Computed values

Ti3Pd4 [R-3], Cu substituting for Pd (8-fold site), 1 in 16 by PBEsol -> energy of substitution 0.83 eV
Ag₈In₂Ga [C2/m] by MACE-MPA-0 (machine-learned potential) -> compression modulus 72 GPa
Fe₂Al (110) [I4₁/amd], 6.3 Å film by HISS (remark: doubtful: it includes the strain energy of another functional's geometry) -> surface energy σ 1.96 J/m^2
Ti₆Al₂O, (0001) slab, about 9 Å thick (on the ordered crystal's own axes) by r2SCAN -> calculated band-gap energy 0.00 eV
Zn₂SnSiN₄ (110) [Pmn2₁], 8.4 Å film by HSE06 -> surface energy σ 1.64 J/m^2
La2CoCrO6 [R-3], neutral La vacancy, 40-atom cell by PBEsol -> mean outward NN displacement Δr around the defect 0.135 Å, largest displacement of a host atom 0.178 Å
MgHgZnCdS₄ [Pm] by PBEsol (remark: doubtful: it relaxed to a cell whose proportions differ from the given one's by over 8%) -> E_f -0.76 eV atom⁻¹
ZnGaAlSe₃Te [P1], neutral Se vacancy (V_Se) (site 1 of 3), 35-atom cell by HSE06 -> calculated widest band gap in the vicinity of the Fermi level 2.486 eV, calculated energy separation between the highest filled and lowest empty states 2.486 eV
SrAgAl₅Ga [P4mm] by r2SCAN -> E_f -0.24 eV atom⁻¹
La2IrPd [P4/mmm], (110) surface, 5.0 Å film by HSE06 -> work function 2.53 eV
La₃RhZn₃SnGe [P-6] by vdW-DF2 (remark: doubtful: it includes the strain energy of another functional's geometry) -> enthalpy of mixing ΔH_mix from the P-62m end members La₃RhZn₃Sn₂ and La₃RhZn₃Ge₂ 7.272 meV/atom
CaMnF₆ [Fm-3m] by HSE06 -> calculated widest band gap in the vicinity of the Fermi level 5.390 eV, calculated energy separation between the highest filled and lowest empty states 5.390 eV, highest spin moment of any atom 2.861 Bohr magnetons
Ca₂PtAu (110) [P4/mmm], 7.4 Å film by HSE06 -> calculated band-gap energy 0.00 eV
BaUSi₂O₈ [Cmcm], In dopant on a Si site (In_Si), 1 in 4 by r2SCAN -> energy of substitution 7.29 eV
ZrAgAl [Cmcm] by r²SCAN+SOC -> electronic DOS in a window of about ±0.2 eV centered on the Fermi energy 0.435 states/eV per atom
Au12AgZn3 [P4/mmm], neutral Au vacancy (site 4 of 5), 32-atom cell by PBEsol -> electronic DOS in a window of about ±0.4 eV centered on the Fermi energy 0.297 states/eV per atom
TaNi₉Sb₂ [P4/mmm], W dopant on a Ta site (W_Ta), 1 in 4 by SOGGA -> energy of substitution 1.37 eV
CaZnO₂ (001) [Pnma], 10.7 Å film by rigid-ion Morse (force field) -> surface energy σ 1.67 J/m^2
Sc2Zn2O5 [P-3m1] by SevenNet-l3i5 (machine-learned potential) (remark: without LO-TO splitting) -> ω_max(Γ) 587 1/cm
Ga₂TeSe, neutral Ga antisite on the Te site (Ga_Te) in a sheet, 32-atom cell by HSE06 (remark: doubtful) -> electron affinity (EA) 4.66 eV
chalcopyrite zinc germanium diphosphide [I-42d], boron substituting for zinc, substituted fraction x = 1/10 by HSE06 -> calculated widest band gap in the vicinity of the Fermi level 1.701 eV, calculated energy separation between the highest filled and lowest empty states 0.000 eV; vs measured: undoped ZnGeP2 (I-42d): band gap = 2.2 eV
Ge7S2SeTe4 [Cm] by HSE06 -> calculated widest band gap in the vicinity of the Fermi level 0.339 eV, calculated energy separation between the highest filled and lowest empty states 0.339 eV
Cs₃ReO₄ (100) [I-42m], 6.7 Å film by HSE06 -> calculated band-gap energy 2.16 eV
SiAsS [P-1], freestanding sheet, 2 layers by MACE-MPA-0+D3(BJ) (machine-learned potential) -> cleavage energy 0.28 J/m^2